With PBE, we obtain for Co3NiSi4 (space group R3) a N(E) within ~0.2 eV of E_F of 0.390 states/eV per atom.